Q: What does r²SCAN+rVV10 give for Pca2₁ Hf0.5Zr0.5O2 with 6.25% Ti on the cation sites ((001) film at +1% biaxial strain, one quasi-random Hf15Zr15Ti2O64 cell)?
A: The mean atomic charge of Ti from Bader analysis is 2.36 e, the mean atomic charge of Hf from Bader analysis is 2.73 e, the mean atomic charge of Zr from Bader analysis is 2.69 e and the mean atomic charge of O from Bader analysis is -1.35 e.

Q: What does r²SCAN+rVV10 give for polar orthorhombic (Pca21) HfO2 with Ti on 6.25% of the cation sites ((111) film at 0% biaxial strain, one quasi-random Hf30Ti2O64 cell)?
A: The mean atomic charge of Ti from Bader analysis is 2.36 e, the mean atomic charge of Hf from Bader analysis is 2.73 e and the mean atomic charge of O from Bader analysis is -1.35 e.

Task: estimate the r²SCAN+rVV10 result for polar orthorhombic (Pca21) ZrO2 with Ti on 6.25% of the cation sites ((001) film at +1% biaxial strain, one quasi-random Zr30Ti2O64 cell).
Answer: mean atomic charge of Ti from Bader analysis 2.35 e, mean atomic charge of Zr from Bader analysis 2.69 e and mean atomic charge of O from Bader analysis -1.33 e

Q: What does r²SCAN+rVV10 give for Hf0.5Zr0.5O2:Ti (18.8 cat%) in the monoclinic P21/c phase (stress-free, one quasi-random Hf13Zr13Ti6O64 cell)?
A: The mean atomic charge of Ti from Bader analysis is 2.34 e, the mean atomic charge of Hf from Bader analysis is 2.72 e, the mean atomic charge of Zr from Bader analysis is 2.68 e and the mean atomic charge of O from Bader analysis is -1.32 e.